DFT results

SrNb2O6 (space group Fm-3m) | r²SCAN+rVV10 | crystal density: 4.98 g cm⁻³ | ΔE vs. competing phases: 90 meV/atom | cohesive energy (E_coh): 6.71 eV per atom [experimental value: SrNb2O6 (monoclinic, P21/c): density = 5.11 g/cm³ (298 K)]
CaMg6Zn2 (space group P4/mmm) | r2SCAN | crystal density: 2.60 g cm⁻³ | ΔE vs. competing phases: 14 meV/atom | cohesive energy (E_coh): 1.79 eV per atom | density of states at the Fermi energy: 0.44 per eV per atom
HfSe2S (space group P21/m) | r²SCAN+rVV10 | crystal density: 6.86 g cm⁻³ | ΔE vs. competing phases: -6 meV/atom | cohesive energy (E_coh): 5.06 eV per atom
YZr5N6 (space group C2/m) | r²SCAN+rVV10 | crystal density: 7.06 g cm⁻³ | ΔE vs. competing phases: 22 meV/atom | cohesive energy (E_coh): 7.27 eV per atom | density of states at the Fermi energy: 0.30 per eV per atom
Nd1 O12 V4 Zn3 (space group Im-3, no. 204) | r2SCAN | crystal density: 6.04 g cm⁻³ | ΔE vs. competing phases: 77 meV/atom | density of states at the Fermi energy: 0.14 per eV per atom
Eu1 O4 Sr3 (space group Cmmm, no. 65) | r²SCAN+rVV10 | crystal density: 5.94 g cm⁻³ | ΔE vs. competing phases: 18 meV/atom | cohesive energy (E_coh): 5.50 eV per atom | density of states at the Fermi energy: 0.21 per eV per atom
Al21 Pd8 (space group I4_1/a, no. 88) | r2SCAN | crystal density: 5.23 g cm⁻³ | ΔE vs. competing phases: -2 meV/atom | cohesive energy (E_coh): 4.29 eV per atom | density of states at the Fermi energy: 0.23 per eV per atom
Ni6 Pt5 (space group P1, no. 1), ISPIN = 1 | r2SCAN | crystal density: 15.68 g cm⁻³ | cohesive energy (E_coh): 5.13 eV per atom | density of states at the Fermi energy: 2.269 per eV per atom
Co2 Ta1 Zr2 (space group I4/mmm, no. 139) | revTPSS | crystal density: 9.71 g cm⁻³ | density of states at the Fermi energy: 0.69 per eV per atom
Hg11 Mg4 S16 V1 (space group Fmm2, no. 42) | r²SCAN+rVV10 | crystal density: 6.08 g cm⁻³ | ΔE vs. competing phases: 96 meV/atom | cohesive energy (E_coh): 2.76 eV per atom
Mg5Pt3 (space group P63/mcm) | r2SCAN | crystal density: 8.34 g cm⁻³ | ΔE vs. competing phases: 56 meV/atom | cohesive energy (E_coh): 3.93 eV per atom | density of states at the Fermi energy: 0.32 per eV per atom
As1 Ge1 Te2 (space group P4/mmm, no. 123) | r²SCAN+rVV10 | crystal density: 6.53 g cm⁻³ | ΔE vs. competing phases: 109 meV/atom | cohesive energy (E_coh): 2.96 eV per atom | density of states at the Fermi energy: 0.48 per eV per atom